Simulation summary

Calculations on an ordered monolayer of the sulfonic acid C10H5F17O3S (R-SO3H → RSO3* + H*, R = 1H,1H,2H,2H-perfluorodecyl, H* on a surface anion) on pristine (001) facet of monoclinic-phase HfO$_{2}$ with r2SCAN+rVV10 on rev-vdW-DF2 geometries (remark: not checked against measurements; the surface may rebuild to a lower form; a small difference, which magnifies errors; at one density or more, includes a rearrangement of the surface) yield a reaction energy per added molecule (on going from 1.90 to 2.53 per nm², negative if favourable) of -3.7 eV and a reaction energy per added molecule (on going from 2.53 to 3.79 per nm², negative if favourable) of -3.9 eV.
Calculations on an ordered monolayer of the sulfonic acid C4H10O3S (R-SO3H → RSO3* + H*, R = butyl, H* on a surface anion) on bare rutile SnO$_{2}$(110) with r2SCAN+rVV10 on rev-vdW-DF2 geometries (remark: not checked against measurements; sensitive to the slab's thickness; a small difference, which magnifies errors; at one density or more, not every molecule is bonded to the surface) yield a reaction energy per added molecule (on going from 3.11 to 4.66 per nm², negative if favourable) of -1.4 eV.
With optB88-vdW on rev-vdW-DF2 geometries, we obtain for an ordered monolayer of the phosphonic acid C11H25O3P (R-PO(OH)2 → RPO3H* + ½ H2, R = undecyl) on bare Pt(111) surface (remark: not checked against measurements; a small difference, which magnifies errors; at one density or more, includes a rearrangement of the surface) a reaction energy per added molecule (on going from 4.28 to 5.00 per nm², negative if favourable) of -2.5 eV.
With BEEF-vdW on rev-vdW-DF2 geometries, we obtain for an ordered monolayer of the phosphonic acid C18H39O3P (R-PO(OH)2 → RPO3H* + H*, R = octadecyl, H* on a surface anion) on bare AlN(10-10) surface (remark: not checked against measurements; a small difference, which magnifies errors; at one density or more, protons moved, so the layer isn't quite the equation's product; at one density or more, the molecules pull a cation off the surface, and may etch it) a reaction energy per added molecule (on going from 3.24 to 4.32 per nm², negative if favourable) of -3.4 eV.
With r2SCAN+rVV10 on rev-vdW-DF2 geometries, we obtain for an ordered monolayer of the phosphonic acid C4H11O3P (R-PO(OH)2 → RPO3H* + H*, R = butyl, H* on a surface anion) on bare tetragonal SrTiO3(001), SrO-ended (remark: not checked against measurements; a small difference, which magnifies errors; at one density or more, protons moved, so the layer isn't quite the equation's product; at one density or more, includes a rearrangement of the surface) a reaction energy per added molecule (on going from 2.20 to 3.30 per nm², negative if favourable) of -2.4 eV.